First-principles data

[ωB97M-V//ωB97X-D3(BJ)] gas-phase dissociative ionization e⁻ + BH2(OSiMe3) → BH(OSiMe3) + H⁺ + 2 e⁻ (remark: not checked against measurements): reaction threshold energy from thermochemistry at 0 K = 17.83 eV
[r2SCAN-D4//ωB97X-D3(BJ)] gas-phase dissociative ionization e⁻ + SnMe3(OAc) → SnMe3⁺ + OAc + 2 e⁻ (remark: not checked against measurements): reaction threshold energy from thermochemistry at 0 K = 10.17 eV
[PBE0-D3(BJ)//ωB97X-D3(BJ)] dissociative attachment process e + MnCl(CO)₂ → Cl + Mn(CO)₂⁻ in the gas phase (remark: not checked against measurements; a ground state's spin is unsure): reaction threshold energy from thermochemistry at 0 K = 3.40 eV
[B2GP-PLYP-D3(BJ)//ωB97X-D3(BJ)] gas-phase ion-pair process e⁻ + La(NH₂)₂ → La(NH₂)⁺ + NH₂⁻ + e⁻ (remark: not checked against measurements): reaction threshold energy from thermochemistry at 0 K = 8.53 eV
[B2GP-PLYP-D3(BJ)//ωB97X-D3(BJ)] electron-induced loss of a singly charged chlorine cation from gas-phase ZnFCl leaving neutral ZnF and 2 free electrons (remark: not checked against measurements): reaction threshold energy from thermochemistry at 0 K = 17.18 eV
[CCSD(T)//ωB97X-D3(BJ)] gas-phase ion-pair formation e⁻ + GaCl(OMe) → Ga(OMe)⁺ + Cl⁻ + e⁻ (remark: not checked against measurements): reaction threshold energy from thermochemistry at 0 K = 7.68 eV
[PBE0-D3(BJ)//ωB97X-D3(BJ)] dissociative attachment process e + InOCl → Cl + InO⁻ in the gas phase (remark: not checked against measurements): reaction threshold energy from thermochemistry at 0 K = 1.08 eV
[r2SCAN-D4//ωB97X-D3(BJ)] gas-phase dissociative ionization e⁻ + AlCl(OEt) → Al(OEt) + Cl⁺ + 2 e⁻ (remark: not checked against measurements): reaction threshold energy from thermochemistry at 0 K = 16.31 eV
[r2SCAN-D4//ωB97X-D3(BJ)] gas-phase dissociative ionization e⁻ + Hmmp → CH3OCH2C(CH3)OH⁺ + CH3 + 2 e⁻, parent molecule: 1-methoxy-2-methyl-2-propanol: reaction threshold energy from thermochemistry at 0 K = 9.22 eV
[PBE0-D3(BJ)//ωB97X-D3(BJ)] gas-phase dissociative ionization e⁻ + BEt2 → BEt⁺ (rearranged) + C2H5 + 2 e⁻ (remark: not checked against measurements): reaction threshold energy from thermochemistry at 0 K = 11.46 eV
[PBE0-D3(BJ)//ωB97X-D3(BJ)] gas-phase ion-pair formation e⁻ + AsH(tBu) → AsH⁻ + tBu⁺ + e⁻ (remark: not checked against measurements): reaction threshold energy from thermochemistry at 0 K = 7.86 eV
[PBE0-D3(BJ)//ωB97X-D3(BJ)] gas-phase electron-impact dissociative ionization SrH + e⁻ → Sr⁺ + H + 2e⁻ (remark: not checked against measurements): reaction threshold energy from thermochemistry at 0 K = 7.38 eV
[ωB97M-V//ωB97X-D3(BJ)] gas-phase dissociative electron attachment e⁻ + PH(tBu) → PH + tBu⁻ (remark: not checked against measurements): reaction threshold energy from thermochemistry at 0 K = 2.75 eV
[CCSD(T)//ωB97X-D3(BJ)] the gas-phase dissociative ionization e⁻ + AlF(NH2) → Al(NH2)⁺ + F + 2 e⁻ (remark: not checked against measurements): reaction threshold energy from thermochemistry at 0 K = 13.40 eV
[CCSD(T)//ωB97X-D3(BJ)] gas-phase EI fragmentation PHBr + e⁻ → [PBr]⁺ + H + 2e⁻ (remark: not checked against measurements): reaction threshold energy from thermochemistry at 0 K = 11.99 eV
[r2SCAN-D4//ωB97X-D3(BJ)] gas-phase dissociative electron attachment e⁻ + Zr(NEtMe)3 → Zr(NEtMe)2 + NEtMe⁻ (remark: not checked against measurements; a ground state's spin is unsure): reaction threshold energy from thermochemistry at 0 K = 3.15 eV
[B2GP-PLYP-D3(BJ)//ωB97X-D3(BJ)] electron-impact dissociative attachment of ZrCl₃(O₂CH) gas forming ZrCl₂(O₂CH) and Cl⁻ (remark: not checked against measurements): reaction threshold energy from thermochemistry at 0 K = 1.24 eV
[B2GP-PLYP-D3(BJ)//ωB97X-D3(BJ)] the gas-phase dissociative electron attachment e⁻ + InCl(OH) → In(OH) + Cl⁻ (remark: not checked against measurements): reaction threshold energy from thermochemistry at 0 K = -1.61 eV
[CCSD(T)//ωB97X-D3(BJ)] electron-induced loss of a singly charged hydrogen cation from gas-phase SiH₃(OAc) leaving neutral SiH₂(OAc) and 2 free electrons (remark: not checked against measurements): reaction threshold energy from thermochemistry at 0 K = 17.59 eV
[PBE0-D3(BJ)//ωB97X-D3(BJ)] dissociative attachment process e + CoFCl₂ → F + CoCl₂⁻ in the gas phase (remark: not checked against measurements): reaction threshold energy from thermochemistry at 0 K = 0.43 eV
[CCSD(T)//ωB97X-D3(BJ)] gas-phase dissociative electron attachment e⁻ + Zr(NH2)2(NMe2) → Zr(NH2)2⁻ + NMe2 (remark: not checked against measurements): reaction threshold energy from thermochemistry at 0 K = 3.49 eV
[ωB97M-V//ωB97X-D3(BJ)] gas-phase dissociative electron attachment e⁻ + Cu(acac)(SMe2) → Cu(SMe2)⁻ (as loosely held pieces) + acac, acac: acetylacetonato (remark: not checked against measurements; a ground state's spin is unsure): reaction threshold energy from thermochemistry at 0 K = 3.32 eV
[B2GP-PLYP-D3(BJ)//ωB97X-D3(BJ)] the gas-phase dissociative electron attachment e⁻ + ZrF(OH)2 → Zr(OH)2 + F⁻ (remark: not checked against measurements; a ground state's spin is unsure): reaction threshold energy from thermochemistry at 0 K = 3.62 eV
[PBE0-D3(BJ)//ωB97X-D3(BJ)] the gas-phase ion-pair formation e⁻ + CF3SH → CF3S⁺ (rearranged) + H⁻ + e⁻, parent molecule: trifluoromethanethiol (remark: not checked against measurements): reaction threshold energy from thermochemistry at 0 K = 12.52 eV